We ran r²SCAN+rVV10 on monoclinic ZrO₂, space group P21/c, with Sn substituted on 6.25% of the cation sublattice (in-plane cell vectors of the polar phase's (111) plane scaled by -2% biaxial strain, own orientation of lowest energy, one special quasi-random Zr₃₀Sn₂O₆₄ cell) (remark: the monoclinic phase is strongly distorted) and found that its mean atomic charge of Sn from Bader analysis is 2.60 e, its mean atomic charge of Zr from Bader analysis is 2.69 e and its mean atomic charge of O from Bader analysis is -1.34 e.